First-principles data

Crystal	Symmetry	Method	Mean atomic volume [A^3/atom]
CoNi2Ge	P4/mmm	SevenNet-l3i5 (machine-learned potential)	11.3